Task: estimate the r2SCAN+rVV10 result for the Fe(111)/Ag₂BaSnS₄(010) interface (remark: this method failed a lab check: work of separation).
Answer: work of interfacial separation 2.15 J/m^2

Q: What does r2SCAN+rVV10 with HSE06 band edges give for F-43m TiPtGe(110) on P4mm BaTiO3(100)?
A: The valence band offset of TiPtGe with respect to BaTiO₃ is 3.05 eV and the conduction band offset of TiPtGe with respect to BaTiO₃ is 1.27 eV.

Task: estimate the r2SCAN+rVV10 result for the Ca₂Pt₃O₈(0001)/Rb₂Te(111) interface.
Answer: work of interfacial separation 0.977 J/m^2, smallest cross-interface atomic separation 2.87 angstrom and potential step due to the interface dipole -0.755 eV

Q: What does evGW0 give for MgZn₂S₃ in Cmc2₁, No. 36?
A: The computed bandgap energy is 4.60 eV.

Q: What does r2SCAN+rVV10 give for the Ti₂O₃(011̄2)/AlGa₃N₄(010) [wurtzite (11-20)] interface (remark: this method failed a lab check: work of separation)?
A: The work of interfacial separation is 2.55 J/m^2.

Task: estimate the HSE06 + spin-orbit coupling result for the ZnS₀.₃₁₂₅Se₀.₆₈₇₅–ZnSe₀.₉₃₇₅Te₀.₀₆₂₅ heterointerface, (001) orientation, at the in-plane lattice constant of GaAs.
Answer: conduction band offset of ZnSe₀.₉₃₇₅Te₀.₀₆₂₅ with respect to ZnS₀.₃₁₂₅Se₀.₆₈₇₅ -0.0310 eV, valence band offset of ZnS₀.₃₁₂₅Se₀.₆₈₇₅ with respect to ZnSe₀.₉₃₇₅Te₀.₀₆₂₅ -0.244 eV, computed Eg(ZnS₀.₃₁₂₅Se₀.₆₈₇₅) 2.45 eV and computed Eg(ZnSe₀.₉₃₇₅Te₀.₀₆₂₅) 2.18 eV

Q: What does DFT (r2SCAN) give for SrLaN4 in C2?
A: The mass density is 5.23 g cm⁻³, the decomposition energy (negative if stable) is 23 meV atom⁻¹, the cohesive energy Ec is 4.97 eV/atom and the D(EF) is 0.48 per eV per atom.

Q: What does r2SCAN+rVV10 give for the Al(100)/Rb₂S(111) interface, lattice match 2 (remark: this method failed a lab check: work of separation)?
A: The work of interfacial separation is 0.258 J/m^2.

Task: estimate the r2SCAN+rVV10 result for TiN(001) in contact with W₂C(101).
Answer: work of separation (WoS) 3.08 J/m^2, work of adhesion (capped at twice the metal surface energy) 3.08 J/m^2, Young–Dupré contact angle 43.2 deg and interface spacing 1.92 angstrom

Q: What does HSE06 + spin-orbit coupling give for Al0.375Ga0.625As0.75P0.25/In0.25Ga0.75As on GaAs(001)?
A: The conduction band offset of In₀.₂₅Ga₀.₇₅As with respect to Al₀.₃₇₅Ga₀.₆₂₅As₀.₇₅P₀.₂₅ is -0.536 eV, the valence band offset of Al₀.₃₇₅Ga₀.₆₂₅As₀.₇₅P₀.₂₅ with respect to In₀.₂₅Ga₀.₇₅As is -0.392 eV, the computed Eg(Al₀.₃₇₅Ga₀.₆₂₅As₀.₇₅P₀.₂₅) is 1.88 eV and the computed Eg(In₀.₂₅Ga₀.₇₅As) is 0.950 eV.

Q: What does r2SCAN+rVV10 give for Pm-3m TiTc(100) on Pnma SrCO3(001)?
A: The smallest cross-interface atomic separation is 2.16 angstrom and the potential step due to the interface dipole is 3.64 eV.

Q: What does r2SCAN+rVV10 with HSE06 band edges give for a NdGa₂(0001)/ThSiO₄(100) Schottky contact (remark: this method failed a lab check: a barrier's change between two metals on one substrate; 4f levels left out)?
A: The Schottky barrier Φn is 1.20 eV and the Schottky barrier Φp is 5.60 eV.